Q: What does DFT (LDA) give for NiAu2ScB in P4/mmm (remark: doubtful: it includes the strain energy of another functional's geometry)?
A: The ΔE_f is -0.18 eV per atom.

Q: What does DFT-HSE06 give for Ag5InGe in P4/mmm?
A: The density of electronic states g(E) within roughly 0.2 eV on either side of the Fermi level is 0.257 states/eV per atom.

Q: What does DFT-PBEsol give for Pd5In2Cu in I4/mmm?
A: The lowest optical-branch frequency at the BZ center (negative for an imaginary mode) is 55.59 1/cm, the e-ph resistivity at room temperature (I ∥ ab) is 10.96 micro-ohm cm, the phonon-limited resistivity along the c axis at room temperature is 7.703 micro-ohm cm, the λ_e-ph is 0.151 and the electronic mean free path at room temperature is 17.86 nm.

Q: What does r2SCAN+rVV10 give for GaAl3N3Bi in P3m1?
A: The ΔE_f is -1.02 eV per atom.

Task: estimate the DFT-HSE06 result for Al2Co3W in P4/mmm ((001)-plane biaxial strain: +0.75%).
Answer: V/N 11.7 Å³ per atom

Q: What does r2SCAN-L give for Ga2CuAgO4 in P-6m2 (at a pressure of 4.5 GPa)?
A: The V/N is 11.3 Å³ per atom.

Task: estimate the PET-OMAD-S (machine-learned potential) result for Al4Nb3Ti in Pm.
Answer: V/N 16.3 Å³ per atom

Task: estimate the DFT-r2SCAN result for Ga2NP in R3m ((0001)-plane biaxial strain: +1.5%).
Answer: V/N 15.9 Å³ per atom

In the lab, unstrained AgGaTe2 (chalcopyrite, I-42d) shows a band gap of 1.32 eV (300 K).
Task: estimate the DD-RSH-CAM result for AgGaTe2 (silver gallium telluride) in I-42d (-2.25% strain along [110], no Poisson relaxation).
Answer: calculated band gap E_g 1.44 eV

Task: estimate the PBEsol+DMFT result for Co2RuScC in P4/mmm ((001)-plane biaxial strain: -2%).
Answer: max. long-lived d moment (PM state) 0.324 Bohr magnetons, maximum equal-time d-shell moment 1.482 Bohr magnetons and effective mass enhancement 1.671

Q: What does rVV10 give for GaZn3AlSe6 in R3m?
A: The ΔE_f is -0.62 eV per atom.

Task: estimate the HSE12s+SOC result for TiNbC2 in R3m.
Answer: V/N 10.7 Å³ per atom

In the lab, SrCl2 (Fm-3m) shows a density of 3.052 g/cm³ (cubic, 298 K) and a = 6.974 Å (fluorite).
Task: estimate the HSE06+D3 result for fluorite-type strontium chloride in Fm-3m.
Answer: crystal density 3.108 g cm⁻³, average nearest-neighbor distance ⟨d_NN⟩ 3.019 Å, cell length a 6.971 Å and Cl-site bond length averaged over the 3 nearest neighbours 3.019 Å

Task: estimate the DFT-r2SCAN result for TaPd2Al in P4/mmm (+1% biaxial strain in the (001) plane).
Answer: lowest optical-branch frequency at the BZ center (negative for an imaginary mode) 115.8 1/cm

Q: What does DFT-r2SCAN give for Ni2La2GeP in P-6m2?
A: The crystal density is 6.837 g cm⁻³, the average nearest-neighbor distance ⟨d_NN⟩ is 2.610 Å, the cell length a is 4.081 Å, the c-axis lattice parameter is 8.400 Å and the Ge-site bond length averaged over the 3 nearest neighbours is 2.356 Å.

Task: estimate the DFT-r2SCAN result for SnPt2Rh in P4/mmm (uniaxial [110] strain of -1.2%).
Answer: cell length a 3.931 Å, c-axis lattice parameter 4.081 Å, crystal density 16.11 g cm⁻³, average nearest-neighbor distance ⟨d_NN⟩ 2.760 Å, shortest Pt–X distance (X in the first shell) 2.760 Å and distance from platinum to the furthest atom in its first coordination sphere 2.833 Å

Q: What does DFT-r2SCAN give for MgCdTe2 in P4/mmm?
A: The lowest optical-branch frequency at the BZ center (negative for an imaginary mode) is 36.71 1/cm.

Task: estimate the PET-OMAD-S (machine-learned potential) result for Be2Cd4STe5 in P3m1.
Answer: ΔE_f -0.28 eV per atom

Task: estimate the rVV10 result for NO2 (nitrogen dioxide) in P-1 (at a pressure of 2 GPa).
Answer: lowest optical-branch frequency at the BZ center (negative for an imaginary mode) 92.15 1/cm

Task: estimate the DFT-r2SCAN result for Rb6Cs2Te3Se in Fmm2.
Answer: ΔE_f -1.22 eV per atom

Task: estimate the HSE12 result for InTa3 in P4/mmm.
Answer: calculated band gap E_g 0.00 eV

Task: estimate the rSCAN result for Co2ZrCa in P4/mmm.
Answer: magnetic moment per atom 0.28 μB per atom

Q: What does DFT-r2SCAN give for Sr9Te2Se in C2/m (on the lattice of Ba9Te2Se) (remark: without LO-TO splitting)?
A: The highest Γ-point phonon frequency is 103 1/cm.

Task: estimate the MS-B86bl result for GeSi3 in R-3 ((0001)-plane biaxial strain: +1%).
Answer: density of electronic states g(E) within roughly 0.2 eV on either side of the Fermi level 0.082 states/eV per atom, ΔE vs. the undeformed cell 2.129 meV atom⁻¹ and average in-plane normal stress (+ tensile, − compressive) 1.826 GPa